First-principles data

0.25 ML O(fcc)/Ir(111)-(2×2), surface Ir atom (bonded to O and 9 Ir, and to N of the adsorbate; 1.1 Å below the adsorbate-free surface's top heavy atom; one of 2 alike) beside intact adsorbed NH, coverage 0.98 per nm² by r2SCAN on r2SCAN+rVV10 geometries => Q_Bader of Ir (ground state) 0.41 e, final-state partial charge on Ir from Bader analysis, including the charge of the core hole 0.24 e
Ti2AlC in P63/mmc, Ir migration by the vacancy mechanism, on Al's site, paired with a vacancy of Al by DFT (r2SCAN) => Bader charge of Ir in the lowest-energy configuration -3.04 e, m_Ir, lowest-energy state 0 μB, defect relaxation volume in the ground state -4.3 Å3, shortest Ir-Al distance in the lowest-energy state 2.55 Å, shortest Ir-Ti distance in the lowest-energy state 2.72 Å
molybdenum monocarbide in P-6m2, Ir dopant on a Mo site (Ir_Mo) by DFT (r2SCAN) => Bader charge on Ir 0.32 e, Ir magnetic moment 0 μB, Ω_rel -0.8 Å3, minimum Ir-C distance 2.20 Å, minimum Ir-Mo distance 2.82 Å